First-principles data

Calculations on atomic F adsorbed on α-quartz SiO2(10-10) with 7.6 vicinal silanols per nm² (coverage 0.76 per nm²) with HSE06-D3//r²SCAN+rVV10 (remark: the same calculation in r2SCAN+rVV10 missed its lab check) yield an adsorption energy (negative if bound) of -0.60 eV and an adsorption energy with respect to 1/2 F2(g) of 0.17 eV.
With transition-state theory on r²SCAN+rVV10, we obtain for the reaction Si-O + HBr → Si-Br + H-O of one molecule with one Si-O bond in organosilicate glass (SiCOH) with 25% of its bridges as Si-CH2-Si (Si32C16O48H32 model) (at one 1.63 Å bond picked for a low transition state, with the attacked Si bonded to 3 O and 1 C, and the leaving O to 2 Si at an angle of 130° to the bond) (remark: not checked against measurements; the glass is a bond-switching model; may be several orders of magnitude too high; rough, as the saddle's unstable mode wasn't resolved; the attacked bond doesn't fully break; no tunnelling or back reaction) a log₁₀ of the elementary-step rate constant in s⁻¹ once the molecule has reached the bond, at 25 °C of -7.1 and a common logarithm of the rate per bond in s⁻¹ at sorption equilibrium with 1 bar of gas at 25 °C of -10.4.
With HSE06 on r²SCAN+rVV10 geometries, we obtain for an unsupported (001) nanosheet comprising 6 cationic layers of t-Hf0.5Zr0.5O2 (P42/nmc) (indexed on a 3.6 × 3.6 × 5.2 Å cell, Hf and Zr in alternate planes, with 1 × (O replaced by NH) on each face per 26 Å² cell) (remark: this method missed its lab check; sensitive to the arrangement of H; the k-mesh can miss a band edge) an ionisation energy I from bulk Ev (mean of top and bottom faces) of 7.94 eV.
Calculations on a C atom (bonded to H and 2 C; one of 4 alike) of intact adsorbed benzotriazole on amorphous Al2O3 surface at a coverage of 7.2 OH per nm² (coverage 0.90 per nm²) with HSE06 ΔSCF on r²SCAN+rVV10 geometries (remark: not checked against measurements; one small patch, and a learned potential made the glass; the surface is metastable, as it has a lower form) yield a core-level C 1s binding-energy shift (relative to C bonded to H and 2 C in gaseous benzotriazole, 1.38 and 1.40 Å from its heavy neighbours) of 0.05 eV.
With r²SCAN+rVV10, we obtain for the etch step (*Si)2(*SiH)SiF + HF(g) + H2O(g) → (*Si)2SiF2 + *SiH2 + H2O(g) (HF breaking the Si-Si dimer bond, with H2O as the proton's relay; biaxially strained by -2%) on hydrogen-passivated Si(100)-2×1 surface with one hydrogen atom on each dimer atom (1.14 nm² cell) a TS imaginary frequency (lower bound) of 392 cm⁻¹.
Calculations on the reaction 3 Rh(acac)3(g) + 2 Si2H6(g) → Rh3Si4(s) + 9 CH3CCH(g) + 9 CH2CO(g) + 3/2 H2(g) + 9 H2O(g) (acac: acetylacetonate) with rev-vdW-DF2 (remark: this method missed its lab check, putting depositions too far uphill) yield a reaction energy (electronic) of 22.25 eV, a thermodynamic driving force as ΔG of reaction at 200 °C, each gas at 1 bar of 2.00 eV, a thermodynamic driving force as ΔG of reaction at 300 °C, each gas at 1 bar of -1.87 eV and a thermodynamic driving force as ΔG of reaction at 400 °C, each gas at 1 bar of -5.70 eV.
With LDA on r²SCAN+rVV10 geometries, we obtain for the 7-cation-layer rutile (P42/mnm) TiO2(101) slab in vacuum (bare) (remark: not checked against measurements; these methods wrongly put other TiO2 phases below rutile) an energy relative to bulk rutile (P42/mnm) of 309.1 meV per cation.
With DFT-HSE06, we obtain for HfRuSi (P-62m) (r2SCAN structure) an average carrier speed at the Fermi level of 6.47 ×10⁵ m/s.
Calculations on Ti(CH3)2Cp2 adsorbed on Si-terminated C54-TiSi2(111) with RPBE//rev-vdW-DF2 (remark: the same calculation in rev-vdW-DF2 missed its lab check) yield an adsorption energy E_ads (negative = bound) of 0.37 eV and a formation energy w.r.t. Ti(s) + CH4(g) + H2(g) of 13.69 eV.
With rev-vdW-DF2, we obtain for CCN adsorbed on Rh(211) a shortest C–Rh bond length between adsorbate and surface of 1.99 Å, a shortest N–Rh bond length between adsorbate and surface of 2.07 Å, a C–C bond distance in the adsorbate of 1.38 Å and a length of the C–N bond in the adsorbed state of 1.26 Å.
With HSE06 on r²SCAN geometries, we obtain for a Zn atom (bonded to 4 O; 3.11 Å from the defect) at an O vacancy (charge +2; the missing O was bonded to 1 In, 2 Ga and 1 Zn; nearest metals In at 2.2 Å, Ga at 2.2 Å, Ga at 2.4 Å, Zn at 3.1 Å and Ga at 3.2 Å) in amorphous multicomponent oxide with In, Ga and Zn cations in a mole ratio of 4:2:3 (remark: such values missed their lab check; a learned potential made the glass; the structure isn't a minimum in HSE06) a QCC C_Q for Zn-67 of 23.8 MHz.
Calculations on the reactant complex of the gas-phase reaction CoCp(CO) + SiH3NHSiH3 → CoH(N(SiH3)2)Cp(CO) (triplet; second reactant: a molecular model of an imide bridge; surface modeled: silicon nitride) with r²SCAN-D4//ωB97X-D3(BJ) (remark: not checked against measurements) yield a ΔH_298 with respect to the isolated reactants of -46.7 kJ/mol.